Simulation summary

(10-10) molybdenum mononitride surface (P63/mmc), t_film = 7.4 Å by r2SCAN meta-GGA -> surface energy 2.3 J/m2
(100) ordered Zr0.5Ti0.5O2 surface (I-4m2), t_film = 7.8 Å by GGA-PBE -> ionization energy 6.8 eV
(010) M-type yttrium tantalate surface, t_film = 5.5 Å by GGA-PBE -> ionization energy 7.1 eV
(111) fcc palladium surface, t_film = 8.9 Å by EAM (force field) -> surface energy 1.2 J/m2; vs experimental value: Pd (fcc, Fm-3m): mean surface energy 2.1 J/m²
ordered Cd0.75Hg0.25Te (P-43m) by GGA-PBEsol (remark: doubtful) -> volume 34 Å³/atom
RhCo2 (P-3m1), (10-10) surface, 11.3 Å film by GGA-PBEsol -> calculated band gap 0.0 eV
(110) rock-salt calcium telluride surface, t_film = 6.7 Å by GGA-PBEsol -> ionization energy 3.9 eV
Bi2Sb4Se3Te6, substitutional Sn on the Sb site (site 1 of 2) in a sheet, x_Sn = 12.5% by PBE+D3(BJ) (remark: doubtful) -> net spin moment of the cell 0.278 μB, largest spin moment on one atom 0.043 μB
Si2CN4 (Aea2), (100) surface, 8.3 Å film by GGA-PBE -> calculated smallest direct gap 3.720 eV
lithium indium telluride (P3m1) by r2SCAN meta-GGA -> mean electron mass 0.11 m_e
Sn6Ge5Si (P1), neutral H in an interstitial position, 24-atom supercell, elemental reference states by rev-vdW-DF2 (remark: doubtful: it includes the strain energy of another functional's geometry) -> defect formation energy 1.2 eV
CuInAl (Amm2) by PBE+D3(BJ) -> density of states within about 0.4 eV of the Fermi level 0.345 states/eV per atom
ScAlN2 (P3m1) by PET-OMat-S (machine-learned potential) -> volume 13 Å³/atom
CaMgF4 (I41md), Cu substituting for Ca, 1 in 4 by r2SCAN meta-GGA (remark: doubtful) -> calculated gap between filled and empty levels 1.294 eV
HfTaSe4, free-standing 2D crystal, biaxial strain ε∥ = -3% by GGA-PBE -> work function 4.8 eV
ordered Sn0.5Ge0.5 (Pmma), neutral Sn-on-Ge antisite, supercell of 32 atoms by RPBE+D3 -> density of states within about 0.4 eV of the Fermi level 0.097 states/eV per atom
4H-germanium by rVV10 -> calculated gap between filled and empty levels 0.000 eV
MgZn3Ge2Si2N8 (P1) by r2SCAN meta-GGA -> mean electron mass 0.28 m_e
Ge7Si5 (P3m1) by GFN1-xTB (tight binding) -> calculated gap between filled and empty levels 0.114 eV
Na2H (P-3m1), neutral H-site vacancy, supercell size: 27 atoms, chemical potential limit: H-rich by DFT-LDA -> defect formation energy 0.6 eV
YScAlN3 (P3m1), neutral Al-on-Y antisite, supercell of 24 atoms by GGA-PBE -> mean outward shift of the defect site's first shell of neighbours -0.111 Å, largest shift of a host atom 0.471 Å
Ni3Sn4 (C2/m) by GGA-PBEsol -> density of states within about 0.2 eV of the Fermi level 0.413 states/eV per atom
YIn3, (111)-oriented film, ~10 Å thick, outermost In replaced by Al by r2SCAN+rVV10 -> work function 3.9 eV
Ta3SbO8F4 (Fmmm) by GGA-PBEsol -> volume 15 Å³/atom